Q: What does AM05 give for Cs2YAgF6 (Fm-3m, no. 225) (+3% biaxial strain in the (110) plane) (remark: doubtful)?
A: The mh* (harmonic average over directions) is 2.333 m_e.